DFT results

Within DFT (r2SCAN), Ti2Zr2B3 [C2/m] (with the lattice vectors of Zr2Ti2C3) is found to have a mean distance to the closest neighbouring atom of 2.198 Å and an average B-site bond length (6 nearest neighbors) of 2.273 Å.